## Si on Hf's site near the interface of monoclinic HfO2(001) on amorphous SiO2, in monoclinic HfO₂, 1.3 Å from interface 1, at a 7-O coordinated site
r²SCAN results
remark: one site in one model; shallow levels aren't counted
stable charge with the Fermi level at the VBM of monoclinic HfO2: 2 e
stable charge with the Fermi level at the CBM of monoclinic HfO2: -2 e